DFT results

Heusler YPd2Sb
functional: r2SCAN meta-GGA
unscreened free-carrier plasma energy ħω_p: 3.49 eV
lowest plasmon excitation energy: 12.71 eV
negative of the ratio of the real to the imaginary part of the permittivity at 633 nm: 0.19
solar-weighted absorptance of an optically thick sample: 49 %
daylight transmittance of a 10 nm film: 32 %
mean interband ε″ (800–2500 nm): 20

NbZnAl2 in P4/mmm
functional: r2SCAN meta-GGA
unscreened free-carrier plasma energy ħω_p: 5.77 eV
unscreened plasma energy (minimum over polarisation directions): 5.59 eV
lowest plasmon excitation energy: 17.10 eV
negative of the ratio of the real to the imaginary part of the permittivity at 633 nm: 0.13
solar-weighted absorptance of an optically thick sample: 44 %
daylight transmittance of a 10 nm film: 37 %

tetragonal NiPd4Zn3 in P4/mmm, #123
functional: r2SCAN meta-GGA
unscreened free-carrier plasma energy ħω_p: 4.66 eV
unscreened plasma energy (minimum over polarisation directions): 4.46 eV
negative of the ratio of the real to the imaginary part of the permittivity at 633 nm: 0.28
solar-weighted absorptance of an optically thick sample: 37 %
daylight transmittance of a 10 nm film: 25 %
spectral width of the indefinite-permittivity range: 0.00 eV

orthorhombic YNiGa2Al2 in Cmcm, #63
functional: r2SCAN meta-GGA
unscreened free-carrier plasma energy ħω_p: 4.44 eV
unscreened plasma energy (minimum over polarisation directions): 3.11 eV
lowest plasmon excitation energy: 14.89 eV
negative of the ratio of the real to the imaginary part of the permittivity at 633 nm: 0.06
solar-weighted absorptance of an optically thick sample: 38 %
daylight transmittance of a 10 nm film: 18 %

tetragonal Au2SiTe4 in I-42m, #121
functional: r2SCAN+rVV10
unscreened free-carrier plasma energy ħω_p: 2.56 eV
unscreened plasma energy (minimum over polarisation directions): 2.39 eV
lowest plasmon excitation energy: 14.51 eV
solar-weighted absorptance of an optically thick sample: 57 %
daylight transmittance of a 10 nm film: 63 %
spectral width of the indefinite-permittivity range: 0.00 eV

orthorhombic Ag3Au2Ge in Imma, #74
functional: r2SCAN meta-GGA
unscreened free-carrier plasma energy ħω_p: 5.52 eV
unscreened plasma energy (minimum over polarisation directions): 4.57 eV
negative of the ratio of the real to the imaginary part of the permittivity at 633 nm: 0.54
solar-weighted absorptance of an optically thick sample: 32 %
daylight transmittance of a 10 nm film: 26 %
spectral width of the indefinite-permittivity range: 0.00 eV

orthorhombic MgAl in Cmcm, #63
functional: r2SCAN meta-GGA
unscreened free-carrier plasma energy ħω_p: 8.57 eV
unscreened plasma energy (minimum over polarisation directions): 8.04 eV
lowest plasmon excitation energy: 13.29 eV
negative of the ratio of the real to the imaginary part of the permittivity at 633 nm: 1.5
solar-weighted absorptance of an optically thick sample: 15 %
daylight transmittance of a 10 nm film: 14 %

TbAu2In in Fm-3m
functional: r2SCAN meta-GGA
unscreened free-carrier plasma energy ħω_p: 6.35 eV
lowest plasmon excitation energy: 12.36 eV
negative of the ratio of the real to the imaginary part of the permittivity at 633 nm: 1.6
solar-weighted absorptance of an optically thick sample: 28 %
daylight transmittance of a 10 nm film: 37 %
mean interband ε″ (800–2500 nm): 41